Formula  System  Functional  Remark  Result
a bilayer of GaSe-type GaInS2 (S-Ga-In-S from the bottom) on ZrS2 in AbC AbbA stacking  sites lettered from the bottom, anions in capitals, strained to a common lattice  r2SCAN+rVV10  not checked against measurements  van der Waals gap (distance between facing atomic planes) 3.035 Å; out-of-plane potential difference (top minus bottom, in vacuum) -397.2 mV; interlayer shear mode of rigid layers 18.7 1/cm; rigid-layer breathing mode frequency 33.7 1/cm; electron transfer from the bottom layer to the top layer -0.78 ×10¹² cm⁻²
B1 MgO  point defect Va_{Mg}, net spin moment: 2 μB for charge 0, 1 μB for charge -1  r2SCAN meta-GGA  less sure for a partly filled level; such values missed their lab check  effective phonon frequency ħΩ for charge state 0 in the 0/-1 configuration coordinate diagram 52 meV; lattice relaxation energy in charge state -1, starting from the relaxed structure of charge state 0 0.52 eV; SHR in charge state -1, from the geometry of charge state 0 6.3; effective phonon frequency ħΩ for charge state -1 in the 0/-1 configuration coordinate diagram 60 meV; full width at half maximum of the emission band at 0 K for electron capture at charge 0 0.50 eV